Computed values

Ti₃Ge (Pm3̄n, no. 223) | PET-OMat-S (machine-learned potential) | lowest optical phonon at the zone centre (negative if imaginary): 125.1 cm⁻¹
HfCrC (P3m1, no. 156) | PET-OMat-S (machine-learned potential) | lowest optical phonon at the zone centre (negative if imaginary): 159.8 cm⁻¹
NbP (I4₁md, no. 109), +3% strain applied along the [001] axis | PET-MAD-S 1.6 (machine-learned potential) | lowest optical phonon at the zone centre (negative if imaginary): 171.4 cm⁻¹
CrOsO₆ (P4/mbm, no. 127) | PET-OMat-S (machine-learned potential) | lowest optical phonon at the zone centre (negative if imaginary): -51.10 cm⁻¹
NaScTe2 (I4/mcm) | PET-OMat-S+D3(BJ) (machine-learned potential) | lowest optical phonon at the zone centre (negative if imaginary): 33.03 cm⁻¹
SrAl₂ZrO₆ (P4/mmm, no. 123) | MACE-MPA-0 (machine-learned potential) | lowest optical phonon at the zone centre (negative if imaginary): -211.0 cm⁻¹
MgCuAsBr (P4/mmm, no. 123) | DFT (LDA) | lowest optical phonon at the zone centre (negative if imaginary): 31.69 cm⁻¹
C, sheet, +2% uniaxial strain in its plane, at right angles to a shortest lattice vector | DFT-PBEsol | lowest optical phonon at the zone centre (negative if imaginary): 875.6 cm⁻¹
γ-MoC (P-6m2), at 6 GPa | PET-OMat-S (machine-learned potential) | lowest optical phonon at the zone centre (negative if imaginary): 567.8 cm⁻¹
Hf3Nb2C5 (I4/mmm) | PET-MAD-S 1.6 (machine-learned potential) | lowest optical phonon at the zone centre (negative if imaginary): 86.46 cm⁻¹
BaAl2ZrO6 (P21/m) | rigid-ion Morse (force field) | lowest optical phonon at the zone centre (negative if imaginary): -175.7 cm⁻¹
half-Heusler YPtBi | DFT (r2SCAN) | lowest optical phonon at the zone centre (negative if imaginary): 111.8 cm⁻¹